First-principles data

[HISS] C on O's site near the interface of amorphous HfO2 on amorphous In3GaZn2O8, 0.5 Å into the amorphous In3GaZn2O8 from interface 1 (remark: one site in one model; shallow levels aren't counted; the defect moves or rebonds away from this site; includes a wider rearrangement of the stack): preferred charge state for a Fermi level at the valence band top of amorphous In3GaZn2O8 = 6 e, charge state of lowest formation energy at the conduction band minimum of amorphous In3GaZn2O8 = 2 e